compound, space group, case, method, ¹³C Fermi contact term a [MHz], dipolar ¹³C hyperfine coupling constant T (A∥ = a_iso + 2T) [MHz], net spin within the atom's Voronoi cell [electrons]
3C-silicon carbide, F-43m, "vacancy–phosphorus defect pair (VSi–PSi), 3C polytype, charge -1, spin 1, about Cs symmetry, nucleus: C with 3 Si at 1.82 to 1.83 Å, 3.32 Å from the atom with the most spin", PBEsol on HSE06 geometries, 52.5, 19.9, 0.470